formula & symmetry & system & method & specific surface energy [J/m^2] \\
\hline
Y$_{2}$GeAs & Cmcm, #63 & (111) facet & r2SCAN meta-GGA & 0.84 \\